Formula & Symmetry & Functional & Result \\
\hline
CaZr2Ni9 & R-3m & DFT (r2SCAN) & number of electrons in occupied 4d states per Zr atom 3.2; occupied Zr 4d band centre relative to E$_F$ -2.78 eV; number of electrons in occupied 3d states per Ni atom 8.9; occupied Ni 3d band centre relative to E$_F$ -2.07 eV \\
nickel silver silicide Ni$_3$AgSi$_6$ & R$\bar{3}$m & DFT (r2SCAN) & number of electrons in occupied 3d states per Ni atom 8.9; occupied Ni 3d band centre relative to E$_F$ -3.72 eV; number of electrons in occupied 4d states per Ag atom 9.7; occupied Ag 4d band centre relative to E$_F$ -5.36 eV; number of electrons in occupied 3p states per Si atom 2.9; occupied Si 3p band centre relative to E$_F$ -4.91 eV \\
Sn$_3$Mn$_3$Te$_2$O$_{16}$ & Cm & r2SCAN+U & number of electrons in occupied 5s states per Te atom 0.7; Te 5s-band center vs. VBM (occupied states) -11.44 eV; number of electrons in occupied 5p states per Te atom 1.3; Te 5p-band center vs. VBM (occupied states) -7.11 eV; number of electrons in occupied 2p states per O atom 5.0; O 2p-band center vs. VBM (occupied states) -4.26 eV \\
intermetallic ThScZn$_2$Ga$_2$ & P$\bar{3}$m1 & DFT (r2SCAN) & number of electrons in occupied 6d states per Th atom 3.2; occupied Th 6d band centre relative to E$_F$ -2.06 eV; number of electrons in occupied 5f states per Th atom 0.4; occupied Th 5f band centre relative to E$_F$ -1.58 eV; number of electrons in occupied 3d states per Sc atom 2.0; occupied Sc 3d band centre relative to E$_F$ -1.94 eV \\
Gd2CoSn4 & Amm2 & DFT (r2SCAN) & number of electrons in occupied 5s states per Sn atom 1.4; occupied Sn 5s band centre relative to E$_F$ -7.57 eV; number of electrons in occupied 5p states per Sn atom 2.7; occupied Sn 5p band centre relative to E$_F$ -2.84 eV \\
intermetallic Cu$_4$Au$_4$In & I4/m & DFT (r2SCAN) & number of electrons in occupied 3d states per Cu atom 9.8; occupied Cu 3d band centre relative to E$_F$ -2.70 eV; number of electrons in occupied 5d states per Au atom 9.7; occupied Au 5d band centre relative to E$_F$ -4.87 eV; number of electrons in occupied 5s states per In atom 1.4; occupied In 5s band centre relative to E$_F$ -5.75 eV \\
Co$_2$SrAsN & Cmcm & DFT (r2SCAN) & number of electrons in occupied 2p states per N atom 4.4; occupied N 2p band centre relative to E$_F$ -4.43 eV \\
rubidium copper cobalt fluoride Rb$_2$CuCoF$_6$ & Cmmm & r2SCAN+U & number of electrons in occupied 2p states per F atom 5.8; F 2p-band center vs. VBM (occupied states) -3.58 eV \\